Calculated properties

crystal & symmetry & theory & result \\
\hline
triclinic CaNi₂O₅ & P1̄ & r²SCAN+U+rVV10 & ρ 4.49 g cm⁻³; ΔE vs. competing phases 45 meV atom⁻¹ \\
tetragonal CePd₄Al₈ & I4/mmm & r²SCAN & ρ 6.11 g cm⁻³; ΔE vs. competing phases 35 meV atom⁻¹; cohesive energy E_c 4.51 eV/atom; total DOS at the Fermi energy 0.38 per eV per atom \\
orthorhombic W₄GaB₄ & Immm & PBEsol & ρ 14.65 g cm⁻³; ΔE vs. competing phases 99 meV atom⁻¹; total DOS at the Fermi energy 0.29 per eV per atom \\
triclinic Li₉In₂N₅ & P1̄ & r²SCAN & ρ 3.67 g cm⁻³; ΔE vs. competing phases 53 meV atom⁻¹; cohesive energy E_c 3.08 eV/atom \\